Calculated properties

* F (Fmmm): LDA direction-averaged hole mass m_h (harmonic mean) 1.524 m_0
* Ba₂CaUO₆ (Fm3̄m): r2SCAN (remark: doubtful) direction-averaged hole mass m_h (harmonic mean) 1.801 m_0
* Rb4ZrTiBi4 (I222): r2SCAN direction-averaged hole mass m_h (harmonic mean) 0.345 m_0, Voigt–Reuss–Hill shear modulus 5.80 GPa, VRH-averaged elastic modulus E 15.51 GPa, Poisson's ratio (Hill) 0.336, v_L (polycrystal) 2.185 km/s
* Sc2Si4O11 (P-1), +1.6% uniaxial strain along [100], other dimensions held: r2SCAN+rVV10 (remark: doubtful) direction-averaged hole mass m_h (harmonic mean) 5.614 m_0
* Ga3AlSe3S (P3m1): r2SCAN+D3(BJ) direction-averaged hole mass m_h (harmonic mean) 0.565 m_0
* Lu₂SSe₂ (Immm), +2% uniaxial strain along [001]: mTASK direction-averaged hole mass m_h (harmonic mean) 0.443 m_0
* ordered Ba₀.₅Sr₀.₅Se₀.₇₅Te₀.₂₅ (I4/mmm), at 6 GPa: TM (remark: doubtful) direction-averaged hole mass m_h (harmonic mean) 0.395 m_0
* Pb₅HgS₆ (C2/m), +1.6% biaxial strain in the (001) plane: HSE06 (remark: doubtful) direction-averaged hole mass m_h (harmonic mean) 0.450 m_0
* C13H12N2O2 (P-1): LDA (remark: doubtful) direction-averaged hole mass m_h (harmonic mean) 5.186 m_0
* B2CSe (I-42d), on the lattice of B2CS: mBEEF direction-averaged hole mass m_h (harmonic mean) 0.331 m_0
* C2H12F6N6Ti (C2/m), -1.2% biaxial strain in the (001) plane: r2SCAN+rVV10 (remark: doubtful) direction-averaged hole mass m_h (harmonic mean) 2.222 m_0
* La4Ti3O12 (R-3), -1% biaxial strain in the (11-20) plane: r2SCAN direction-averaged hole mass m_h (harmonic mean) 1.284 m_0, strain-induced change in total energy 2.604 meV per atom, average in-plane stress (tensile positive) -3.131 GPa
* inverse spinel Mg₂TiO₄ (Imma): r2SCAN (remark: doubtful) direction-averaged hole mass m_h (harmonic mean) 1.845 m_0
* C10H18 (P21/c), at 1.5 GPa: r2SCAN+D3(BJ) direction-averaged hole mass m_h (harmonic mean) 1.961 m_0
* K₂PbBr₆ (I4/m): LAK (remark: doubtful) direction-averaged hole mass m_h (harmonic mean) 1.672 m_0
* HfSn₂SiO₈ (Pmm2): r2SCAN-L direction-averaged hole mass m_h (harmonic mean) 2.075 m_0